Calculated properties

We ran r2SCAN+rVV10 on trigonal Co2Rh (P-3m1) and found that its net magnetic moment μ is 1.46 Bohr magnetons per atom.
When rhombohedral Li7NbO6 (R3) (-1% (0001) biaxial strain) is calculated with PBE, the calculated direct gap E_g,dir is 4.042 eV.
We ran PBEsol on orthorhombic Cu3GaNi3Ta (Pmmm) and found that its maximum distance from Ga to its first-shell neighbors is 2.663 Å.
We ran PBE on monoclinic CoCuHf4 (C2/m) and found that its net magnetic moment μ is 0.12 Bohr magnetons per atom.
We ran PW91 on trigonal GaInN2 (P3m1) (under uniaxial strain of +1.5% in the [1-100] direction) and found that its hole effective mass (harmonic mean over directions) is 0.140 m_0.
When trigonal GaInS2 (P-3m1) (in the InGaSe2 lattice) is calculated with HSE06, the calculated band gap E_g is 1.35 eV.
We ran r2SCAN on orthorhombic HfO8Ti2W (Imm2) (-2.4% [010] uniaxial strain, lateral dimensions fixed) (remark: doubtful: the average over energy may be far from the value at the Fermi level itself, and can even change the other way) and found that its DOS near E_F (about ±0.4 eV) is 0.274 states/eV per atom and its spin polarization near the Fermi level is 71.67 %.
We ran PBEsol on a sheet of CuI and found that its lattice parameter a is 4.068 Å, its mean nearest-neighbour (NN) spacing is 2.563 Å and its thickness between the outermost atoms is 3.782 Å.
We ran MACE-MPA-0+D3(BJ) (machine-learned potential) on trigonal CdSSeZn (P3m1) (remark: without LO-TO splitting) and found that its highest Γ-point phonon frequency is 272 cm^-1.
When tetragonal PbS5Zn4 (I-4m2) (in the CdZn4S5 lattice) is calculated with PBE, the mean nearest-neighbour (NN) spacing is 2.363 Å and the average nearest-neighbor distance at the 4-coordinate Pb site is 2.770 Å.
We ran PBE+U on Li5Fe2Ir2O10 (C2) and found that its net magnetic moment μ is 0.01 Bohr magnetons per atom.
We ran PBE on monoclinic NbO4Y (P21) (remark: doubtful: it includes the strain energy of another functional's geometry) and found that its enthalpy of formation is -3.10 eV/atom.
When trigonal AsClMg2 (P3m1) (-1.2% (0001) biaxial strain) is calculated with PBEsol, the volume per atom is 22.5 Å³ per atom.
We ran PBE on tetragonal Ba2BiO6Ta (P4/mmm) and found that its DOS near E_F (about ±0.2 eV) is 0.103 states/eV per atom.
When rhombohedral Cu2HN (R3m) is calculated with HSE03, the calculated band gap E_g is 0.00 eV.
When rhombohedral O4SiSn (R-3m) (under an applied pressure of 8 GPa) is calculated with SevenNet-0 (machine-learned potential), the volume per atom is 21.3 Å³ per atom.